{"formula": "tetragonal PdRhSr2H6", "sg": "I4/mmm, tetragonal", "xc": "r²SCAN", "mean Bader basin volume (Sr) [Å³]": 17.2, "mean Bader basin volume (Rh) [Å³]": 18.3, "mean Bader basin volume (Pd) [Å³]": 20.6, "mean Bader basin volume (H) [Å³]": 6.2}
{"formula": "triclinic Ta2Se3S6", "sg": "P-1, triclinic", "xc": "r2SCAN+rVV10", "mean Bader basin volume (Ta) [Å³]": 12.0, "mean Bader basin volume (Se) [Å³]": 30.6, "mean Bader basin volume (S) [Å³]": 27.0}